Simulation summary

| Formula | Case | Functional | Remark | d$_{min}$(N-Si) at the N solute [Å] | d$_{min}$(N-Co) at the N solute [Å] | Bader charge of the N solute [e] | Hirshfeld-partitioned magnetic moment of solute N [μ_B] | V$_{Voronoi}$ of the N solute [Å^3] |
|---|---|---|---|---|---|---|---|---|
| interstitial N at the coincidence interface of B20 CoSi(001) with two sheets of graphene | most stable site, one solute atom per 0.77 nm², matched at 4:15 surface cells, rotated by 15°, graphene strained by 0.8% and -3% | r2SCAN+rVV10 | an idealized interface, with no sites tried inside the graphene; r2SCAN probably overstates its magnetism; may not be fully relaxed; the host has moments that may be an artifact; the interface was relaxed in a higher electronic state | 1.71 | 2.07 | -2.05 | 0.01 | 12.0 |